[PBE+D2] Zn2PBr in R3m, #160, sheet, 3L (remark: doubtful): electron affinity = 4.11 eV
[SCAN] titanium(IV) oxide (TiO2) in Pnma, #62, (001) face, 4.5 Å thick: electron affinity = 4.16 eV; vs measured: TiO2 (phase not stated): electron affinity = 4.1 eV (from conduction band minimum versus vacuum)
[rev-vdW-DF2] BaClBr (100) in P4/nmm, #129, 12.3 Å thick: electron affinity = 2.81 eV
[PBE+D3(BJ)] ordered Mg0.75Zn0.25O (110) in P4/mmm, #123, 6.3 Å thick: electron affinity = 2.48 eV
[DFT-LDA] ordered Sc0.25Ga0.25Al0.5N (110) in P4mm, #99, 10.7 Å thick: electron affinity = 3.54 eV
[PBE+D3] MgCdHg3S5 in Imm2, (100) surface, 8.3 Å film: electron affinity = 4.60 eV
[GGA-PBEsol] ScCu3In2O6 in C2/m, (010) surface, 14.8 Å film: electron affinity = 3.70 eV
[PBE+D3(BJ)] ordered Ge0.5Si0.5O2 (100) in P2_1, #4, 13.2 Å thick: electron affinity = 5.79 eV
[PBE0@PBE] lanthanum lutetium oxide (LaLuO3) in P2_1/m, #11, (001) face, 13.3 Å thick: electron affinity = 0.75 eV
[HSE] MnCdCl4 in C2/m, #12, sheet, 1-layer slab: electron affinity = 3.33 eV
[PBE+D3(BJ)] MgZnO2 in R3m, (11-20) surface, 9.7 Å film: electron affinity = 3.19 eV
[WC] ordered Sc0.6In0.4N (110) in C2/m, #12, 9.1 Å thick: electron affinity = 2.97 eV